Simulation summary

When cubic antiperovskite La3AlN is calculated with GGA-PBEsol, the electron-phonon resistivity at 300 K is 32.7 μΩ cm.

We ran GGA-PBEsol on rock-salt lanthanum monotelluride and found that its electron-phonon resistivity at 300 K is 24.0 μΩ cm. As measured, LaTe (Fm-3m) has a resistivity of 50 μΩ cm (NaCl type).

We ran GGA-PBEsol on B2 RhAl in Pm-3m and found that its electron-phonon resistivity at 300 K is 4.4 μΩ cm.

We ran GGA-PBEsol on titanium tantalum niobium carbide (TiTaNbC3) in I4mm, No. 107 and found that its electron-phonon resistivity at 300 K is 16.0 μΩ cm.